Simulation summary

CsCl-type NiAl Σ3 (112)[1-10] symmetric tilt boundary with Ti replacing Al, 2.49 solute atoms per nm² by r²SCAN -> minimum Ti–Ni separation 2.44 Å, minimum Ti–Al separation 2.85 Å, solute-induced expansion normal to the boundary (relative to the clean boundary) 0.03 Å
Ti-for-Si substitution at the (110) twin boundary of MnP-structure NiSi, 2.94 solute atoms per nm² by r²SCAN -> minimum Ti–Ni separation 2.43 Å, minimum Ti–Si separation 2.51 Å, Bader charge q<sub>B</sub> of the Ti impurity 1.42 e, solute-induced expansion normal to the boundary (relative to the clean boundary) 0.08 Å